DFT results

Within PBE+D3(BJ), Mo2SSe3 (space group P-3m1, trigonal) (ε_biax = -0.8% in the (0001) plane) is found to have a strain normal to the (0001) plane of 0.322 %.

In2Ga3N5 (space group R3m) (-2.4% biaxial strain in the (0001) plane) was studied in GGA-PBEsol, where its strain normal to the (0001) plane equals 1.271 %.

Within GGA-PBE, In4AlP3As2 (space group R3m, rhombohedral) (ε_biax = -1.6% in the (0001) plane) is found to have a strain normal to the (0001) plane of 0.881 %.

ScIn3O6 (space group R3, rhombohedral) (ε_biax = +1.5% in the (0001) plane) was studied in GGA-PBEsol, where its strain normal to the (0001) plane equals -1.557 %.

Within GGA-PBE, delafossite CuInO2 (space group R-3m) (-2% biaxial strain in the (0001) plane) (remark: doubtful) is found to have a strain normal to the (0001) plane of 1.235 %.

ZrTa4C5 (space group R-3m, rhombohedral) (ε_biax = -1% in the (0001) plane) was studied in GGA-PBE, where its strain normal to the (0001) plane equals 0.703 %.

Within GGA-PBEsol, AgCrS2 (space group R3m, rhombohedral) (ε_biax = +1% in the (0001) plane) is found to have a strain normal to the (0001) plane of -0.782 %.

Within GGA-PBEsol, InGaNSb (space group R3m, rhombohedral) (ε_biax = +0.8% in the (0001) plane) is found to have a strain normal to the (0001) plane of -0.571 %.

Within GGA-PBEsol, GaP (space group R-3m) (+1.5% biaxial strain in the (0001) plane) is found to have a strain normal to the (0001) plane of -0.469 %.

Sc4IrCuAl2 (space group R-3m, rhombohedral) (ε_biax = -0.5% in the (0001) plane) was studied in GGA-PBE, where its strain normal to the (0001) plane equals 0.254 %.

Hf2SSe2Te (space group P3m1) (-1.2% biaxial strain in the (0001) plane) was studied in PBE+D3(BJ), where its strain normal to the (0001) plane equals 0.486 %.

Sn3SeTe2 (space group P-3m1, trigonal) (ε_biax = -2.25% in the (0001) plane) was studied in GGA-PBEsol, where its strain normal to the (0001) plane equals 2.630 %.

Within PBE+D3(BJ), In5GaTe2Se4 (space group P3m1, trigonal) (ε_biax = +3.6% in the (0001) plane) is found to have a strain normal to the (0001) plane of -3.002 %.

CdZnO2 (space group R3m, rhombohedral) (ε_biax = +0.5% in the (0001) plane) was studied in GGA-PBEsol, where its strain normal to the (0001) plane equals -0.449 %.

Within rVV10, FeBr3 (space group R-3, rhombohedral) (ε_biax = +1.2% in the (0001) plane) is found to have a strain normal to the (0001) plane of -0.602 %.

SnSi7C8 (space group P3m1) (+1.6% biaxial strain in the (0001) plane) was studied in r²SCAN, where its strain normal to the (0001) plane equals -0.303 %.